RPBE predicts that W incorporated on the Nb sublattice in HfTaNbC3 [I4mm, no. 107] (sublattice concentration 1/5) has a density of electronic states g(E) within roughly 0.4 eV on either side of the Fermi level of 0.322 states/eV per atom.
LDA gives a neutral Cu interstitial defect in GeBiSbS4 [R3m, no. 160] (relative to the pure elements, supercell of 28 atoms) (remark: doubtful: it includes the strain energy of another functional's geometry) a formation energy of -0.10 eV.
PET-OMAD-S (machine-learned potential) gives neutral W on the Ti site (site 4 of 4) in Ti9WGe6 [Amm2, no. 38] (relative to the pure elements, supercell of 32 atoms) a formation energy of 1.37 eV.
PBE+D3(BJ) predicts that a nanosheet of ε-GaSe (number of layers: 2) has a directionally averaged hole effective mass (harmonic mean) of 2.030 mₑ.